We ran HSE06 on Mg4YPt2 (space group P42/mnm) and found that its electronic DOS in a window of about ±0.4 eV centered on the Fermi energy is 0.442 states/eV per atom.
We ran MS-B86bl on a Ni<sub>4</sub>AgS<sub>8</sub>(001) slab (space group F-43m) (14.4 Å thick layer) and found that its electronic DOS in a window of about ±0.2 eV centered on the Fermi energy is 0.380 states/eV per atom.